Computed values

Q: What does PBEsol give for monoclinic Sc4AsSb2Bi (P2/m, No. 10) (biaxial ε∥ = -1.2%, (001) plane) (remark: without LO-TO splitting)?
A: The highest-frequency Γ mode without LO–TO splitting is 263 cm-1.